Simulation summary

We ran r²SCAN on CdTe (F-43m) (in shear on (001) along [100], other stresses relaxed) and found that its ΔV/V_0 at shear strain γ = 21% is -1.4 %, its ΔV/V_0 at shear strain γ = 24.5% is -2.0 %, its ΔV/V_0 at shear strain γ = 25.8% is -2.4 %, its ΔV/V_0 at shear strain γ = 26.5% is -3.1 %, its ΔV/V_0 at shear strain γ = 26.9% is -3.4 % and its ΔV/V_0 at shear strain γ = 27.4% is -4.7 %.

We ran r²SCAN+rVV10 on molybdenum(IV) sulfide (MoS2) (P63/mmc, No. 194) (2H polytype, in shear on (10-10) along [-12-10], other stresses relaxed) and found that its ΔV/V_0 at shear strain γ = 1.4% is 0.0 %, its ΔV/V_0 at shear strain γ = 3.5% is 0.1 %, its ΔV/V_0 at shear strain γ = 7% is 0.2 %, its ΔV/V_0 at shear strain γ = 10.5% is 0.5 % and its ΔV/V_0 at shear strain γ = 14% is 0.8 %.

We ran r²SCAN on HfSi2 (Cmcm) (C49 structure, axes c < a < b, in tension along [100], other stresses relaxed) (remark: past the first instability in r2SCAN) and found that its dilatation at 25% applied strain in tension is 7.8 %.

We ran r²SCAN on nickel monogermanide (NiGe) (Pnma, No. 62) (MnP-type structure, axes b < a < c, in shear on (101) along [010], other stresses relaxed) (remark: the structure may change to another form before the highest stress) and found that its ΔV/V_0 at shear strain γ = 11.4% is 1.6 %, its ΔV/V_0 at shear strain γ = 12.2% is 1.8 %, its ΔV/V_0 at shear strain γ = 14% is 2.0 %, its ΔV/V_0 at shear strain γ = 17.5% is 2.4 %, its ΔV/V_0 at shear strain γ = 19.9% is 2.6 % and its ΔV/V_0 at shear strain γ = 20.6% is 2.6 %.

When an ordered alloy formed by replacing 1 out of every 16 W atoms with Au in wolfram (W) (Im-3m, No. 229) (neutral W15Au cell of symmetry Pm-3m, in tension along [100], other stresses relaxed) is calculated with r²SCAN, the dilatation at 1% applied strain in tension is 0.4 %, the dilatation at 2.5% applied strain in tension is 0.9 %, the dilatation at 5% applied strain in tension is 1.8 %, the dilatation at 7.5% applied strain in tension is 2.6 %, the dilatation at 10% applied strain in tension is 3.1 % and the dilatation at 12.5% applied strain in tension is 3.4 %.

When LiF (Fm-3m) (in tension along [110], other stresses relaxed) is calculated with r²SCAN (remark: past the first instability in r2SCAN), the dilatation at 30% applied strain in tension is 22.7 %, the dilatation at 32.5% applied strain in tension is 25.0 % and the dilatation at 35% applied strain in tension is 27.4 %.

When scandium trialuminide (Al3Sc) (Pm-3m, No. 221) (L12 structure, in shear on (111) along [-1-12], other stresses relaxed) is calculated with r²SCAN, the ΔV/V_0 at shear strain γ = 1.4% is 0.0 %, the ΔV/V_0 at shear strain γ = 3.5% is 0.1 %, the ΔV/V_0 at shear strain γ = 7% is 0.4 %, the ΔV/V_0 at shear strain γ = 10.5% is 0.9 %, the ΔV/V_0 at shear strain γ = 14% is 1.7 % and the ΔV/V_0 at shear strain γ = 17.5% is 2.6 %.

We ran r²SCAN on hafnium monocarbide (HfC) (Fm-3m, No. 225) (in tension along [111], other stresses relaxed) (remark: past the first instability in r2SCAN) and found that its dilatation at 17.5% applied strain in tension is 12.2 %, its dilatation at 20% applied strain in tension is 13.9 %, its dilatation at 22.5% applied strain in tension is 15.5 %, its dilatation at 25% applied strain in tension is 17.2 %, its dilatation at 27.5% applied strain in tension is 18.9 % and its dilatation at 30% applied strain in tension is 20.6 %.

When CdSe (F-43m) (in shear on (111) along [1-10], other stresses relaxed) is calculated with r²SCAN, the ΔV/V_0 at shear strain γ = 1.4% is 0.0 %, the ΔV/V_0 at shear strain γ = 3.5% is -0.1 %, the ΔV/V_0 at shear strain γ = 7% is -0.2 %, the ΔV/V_0 at shear strain γ = 10.5% is -0.5 %, the ΔV/V_0 at shear strain γ = 14% is -0.9 % and the ΔV/V_0 at shear strain γ = 17.5% is -1.4 %.